First-principles data

formula	symmetry	case	theory	average DOS within approximately ±0.2 eV of the Fermi level [states/eV per atom]
Ag2CuSnSe4	I-42m	(100) surface, 14.2 Å film	LDA	0.502